At the LDA level, Sb_Si (site 2 of 3) in ordered PtGe0.25Si0.75 in Pm, #6 (1/12 substitution) shows a density of states within about 0.4 eV of the Fermi energy of 0.287 states/eV per atom. At the r²SCAN level, a (1 0 0) slab of CaPd2Ge2 in I4/mmm, #139 (4.3 Å slab) shows a surface formation energy of 1.04 J m-2. At the LDA level, a (1 0 0) slab of wurtzite-derived ZnSiN2 (5.2 Å slab) (remark: doubtful: it includes the strain energy of another functional's geometry) shows a surface formation energy of 2.25 J m-2. At the HSE03 level, ordered Sn0.5Ge0.5 in P3m1, #156 shows a calculated energy gap between occupied and unoccupied states of 0.000 eV.